Simulation summary

We ran LAK on HfPtPd2 (space group I4/mmm) and found that its mean atomic volume is 16.8 A^3/atom.

We ran LDA on Al$_{3}$N$_{6}$Sc$_{2}$Y (space group P3m1) and found that its mean atomic volume is 10.0 A^3/atom.